Computed values

With LDA, we obtain for Ba-doped, O-deficient tetragonal Hf0.5Zr0.5O2 (P42/nmc) with Ba on 3.12% of cation sites and compensating vacancies on 1.56% of O sites (coherent with the (001) plane of the polar phase at +3% biaxial strain, in its own most stable orientation, one SQS supercell (Zr16Hf15BaO63)) (remark: the same calculation in r2SCAN+rVV10 missed its lab check; the tetragonal cell is distorted, and is tetragonal only on average; linear only in small fields) a direction-averaged clamped-strain static permittivity of 31.5, a static κ normal to the film at fixed strain, in-plane fourfold axis of 36.0, a smallest principal component of the clamped static dielectric tensor of 22.8, an intermediate principal component of the static permittivity tensor (clamped) of 33.0 and an ε_max^S (static, largest principal value) of 38.8.
Calculations on dimethylbis(methylcyclopentadienyl)hafnium adsorbed on a-TiO2 (4.1 OH/nm²) (1.46 nm² supercell, gas pressure 10 Pa) with transition-state theory on r2SCAN+rVV10 (remark: not checked against measurements; one patch of a glass that a learned potential made) yield a lg θeq for molecular adsorption at 250 °C, with no reactions considered of -3.6.
Calculations on a bilayer of α-In2Se3-type In2S3 (fourfold side down) on α-In2Se3-type In2S3 (fourfold side up) in AcBbA CbBaC stacking (bottom-up stacking notation, uppercase anions) with rev-vdW-DF2 (remark: not checked against measurements; a layer's own planes slip at some shifts, so it may keep its form only by symmetry) yield a rigid-layer shear (C) mode frequency of 15.1 cm-1 and an ω_LBM (rigid layers) of 23.8 cm-1.
Calculations on the gas-phase ligand exchange MoCp(CO)2(NO) + AlCl3 → MoCl(CO)2(NO) + AlCpCl2 with PW6B95-D3(BJ)//ωB97X-D3(BJ) (remark: not checked against measurements) yield an enthalpy of the singlet transition state for step 1 of 2 relative to the separated reactants at 298 K of 22.8 kJ/mol.
Calculations on interstitial H in a stack of amorphous HfO2 between TaN(001) electrodes (7.7 Å from the electrode's outer plane at interface 1, in the amorphous HfO2, 8.0×10¹³ per cm²) with HSE06 (remark: one site in one model) yield a Bader electrons gained by the electrode from the defect of -0.02, a nearest-neighbour distance of the H atom (H–Hf) of 1.94 Å and a Bader effective charge of the H atom (negative = electrons gained) of -0.52 e.
With DD-PBE0, we obtain for one added water molecule (whole or as two hydroxyls) in amorphous In-Ga oxide (In:Ga = 1:2) (at a site beside a void where it rests at charge 0 as two hydroxyls, with O bonded to In at 2.12 Å, In at 2.17 Å, and O bonded to Ga at 1.93 Å, In at 2.19 Å) (remark: a learned potential made the glass; not checked against measurements, and a related check on crystals missed; one site in one model) an energy of the dissociated state (two OH groups) relative to the molecular state of -0.22 eV.
With transition-state theory on optB88-vdW//r2SCAN+rVV10 (no better than guessing on published processes), we obtain for the initial uptake of bis(cyclopentadienyl)dimethylhafnium after the inhibitor (dimethylamino)trimethylsilane (100 Pa; a full layer wherever it stays) on bare W(110) versus amorphous SiO2 with 4.1 OH per nm² (precursor at 10 Pa) (remark: r2SCAN+rVV10 missed its lab check on sticking probabilities; first steps on ideal surfaces, not a film's selectivity; one patch of a glass that a learned potential made; the slab has a lower form; this approach missed its lab check on selectivity; uptake on SiO2 is rough; uptake on W(110) is rough) a log10 of the uptake selectivity for W(110) over SiO2 (ratio of rates) at 150 °C of 8.2.
Calculations on the gas-phase dissociative ionization e⁻ + MoEtCl4 → MoCl4 + C2H5⁺ + 2 e⁻ with r2SCAN-D4//ωB97X-D3(BJ) (remark: not checked against measurements) yield a thermodynamic energy threshold E_thr at 0 K of 9.16 eV.
With transition-state theory on optB88-vdW//r2SCAN+rVV10, we obtain for the reaction O-H* + Ru(PhEt)(Et-chd) → O-Ru(PhEt)(Et-chd·H)* (Ru(PhEt)(Et-chd) = (1-ethyl-1,4-cyclohexadiene)(ethylbenzene)ruthenium) at a full inhibitor layer of acetic acid (bound by AcOH + OH* → C2H3O2* + H2O; 3.4 per nm²) on a-SiO2 (4.1 OH/nm²) (1.45 nm² supercell, gas pressure 10 Pa) (remark: not checked against measurements; a spectator ligand has slipped on or left its metal; an unconfirmed saddle; one patch of a glass that a learned potential made; the product can fall back, so it assumes a further step that takes 1 s; the slab has a lower form; with estimated vibrations) a lg(r_net / s⁻¹) per site, competing pathways excluded, T = 150 °C of -27.8, a lg(r_net / s⁻¹) per site, competing pathways excluded, T = 250 °C of -25.7 and a lg(r_net / s⁻¹) per site, competing pathways excluded, T = 350 °C of -24.2.
With scalar-relativistic LDA, we obtain for an isolated pair of neutral Ru and Pd atoms (lowest electronic state found, head-on collision, by centre-of-mass energy) (remark: not checked against measurements) a distance of closest approach r0 at E = 1000 eV of 0.692 Å and a distance of closest approach r0 at E = 3000 eV of 0.4938 Å.
Calculations on the inversion domain boundary of the type IDB* on (10-10) in hexagonal InN (P63mc, No. 186) (with a periodicity of 31 Å) with HSE06 on r2SCAN geometries (remark: not checked against measurements) yield a calculated Eg without the fault of 0.676 eV.
With RPBE, we obtain for Al/Al(2 ML)/Ru(0001) (single adatom, pseudomorphic film) (remark: the same calculation in r2SCAN+rVV10 missed its lab check on metal adatoms; the adatom is metastable, as it's lower once it enters or rearranges the surface; the added element's arrangement is assumed) an E_ads (vs. isolated atom, negative = bound) of -2.288 eV.
With CCSD(T)//ωB97X-D3(BJ), we obtain for the gas-phase dissociative ionization e⁻ + ScMe3 → ScMe2 + CH3⁺ + 2 e⁻ (remark: not checked against measurements) a thermodynamic energy threshold E_thr at 0 K of 12.84 eV.
Calculations on the (111) surface of CeO2 (Fm-3m) (fluorite-type structure, 15.7 Å slab, relaxed in the 1×1 cell, cut between atomic planes 1.57 Å apart, with O outermost on both sides, for the Ce atom 0.76 Å below the outermost atom) with r2SCAN yield an out-of-plane displacement Δz from the bulk site (positive outward) of -0.02 Å, a displacement parallel to the surface from the ideal bulk site of 0.00 Å, a net Bader charge of 2.37 e and a d_min(Ce-O) of 2.317 Å.
With LAK on r2SCAN geometries, we obtain for an O atom (bonded to 3 In at 2.00 to 2.07 Å) in amorphous InGaZnO_x (In/Ga/Zn molar ratio 2/1/1) (defect-free, melt-quenched sample 1) (remark: such values missed their lab check; a learned potential made the glass) an oxygen-17 quadrupolar coupling C_Q of 4.60 MHz.
Calculations on P adatom on Si-terminated CoSi2(111) with optB88-vdW//rev-vdW-DF2 (remark: the same calculation in rev-vdW-DF2 missed its lab check) yield a ΔE_form (ref. PH3(g) and H2(g)) of -0.59 eV.